1. a regular O atom (as a self-trapping site) near the interface of SiO2 on the polar faces of 4H-SiC (model 3), 1.1 Å into the amorphous SiO2 from interface 1, the Si face, (0001), of 4H-SiC against SiO2, at a site bonded to 2 Si: HISS (remark: one site in one model; shallow levels aren't counted) charge state stable throughout the bandgap of 4H-SiC 0.00 e